Calculated properties

Crystal; Space group; Method; Result
TiGeO4; R-3m; PBEsol; volume 22.6 Å³ per atom
HfGePbO6; P2; PBEsol; energy of formation -1.81 eV per atom